Computed values

| compound | case | method | remark | result |
|---|---|---|---|---|
| gaseous W(CO)2(NH3) | name: amminedicarbonyltungsten | G0W0@ωB97X-D3(BJ)//ωB97X-D3(BJ) | not checked against measurements | binding energy of occupied level 7 (counted from the highest, with levels of like energy grouped) 13.4 eV; binding energy of occupied level 8 (counted from the highest, with levels of like energy grouped) 13.6 eV; binding energy of occupied level 9 (counted from the highest, with levels of like energy grouped) 13.6 eV; binding energy of occupied level 10 (counted from the highest, with levels of like energy grouped) 13.9 eV; binding energy of occupied level 11 (counted from the highest, with levels of like energy grouped) 14.2 eV; binding energy of occupied level 12 (counted from the highest, with levels of like energy grouped) 15.2 eV |
| gaseous GeCl2(NH2)2 | name: diaminodichlorogermane | G0W0@ωB97X-D3(BJ)//ωB97X-D3(BJ) | - | binding energy of occupied level 7 (counted from the highest, with levels of like energy grouped) 14.4 eV; binding energy of occupied level 8 (counted from the highest, with levels of like energy grouped) 14.6 eV; binding energy of occupied level 9 (counted from the highest, with levels of like energy grouped) 17.3 eV; binding energy of occupied level 10 (counted from the highest, with levels of like energy grouped) 18.4 eV |
| gaseous THF | name: tetrahydrofuran | G0W0@ωB97X-D3(BJ)//ωB97X-D3(BJ) | - | binding energy of occupied level 7 (counted from the highest, with levels of like energy grouped) 16.8 eV; binding energy of occupied level 8 (counted from the highest, with levels of like energy grouped) 17.1 eV; binding energy of occupied level 9 (counted from the highest, with levels of like energy grouped) 19.8 eV; binding energy of occupied level 10 (counted from the highest, with levels of like energy grouped) 19.9 eV |
| gaseous CF3CH2 | name: 2,2,2-trifluoroethyl radical | G0W0@ωB97X-D3(BJ)//ωB97X-D3(BJ) | not checked against measurements | binding energy of occupied level 7 (counted from the highest, with levels of like energy grouped) 16.5 eV; binding energy of occupied level 8 (counted from the highest, with levels of like energy grouped) 16.9 eV; binding energy of occupied level 9 (counted from the highest, with levels of like energy grouped) 17.1 eV; binding energy of occupied level 10 (counted from the highest, with levels of like energy grouped) 19.1 eV; binding energy of occupied level 11 (counted from the highest, with levels of like energy grouped) 20.3 eV; binding energy of occupied level 12 (counted from the highest, with levels of like energy grouped) 22.5 eV |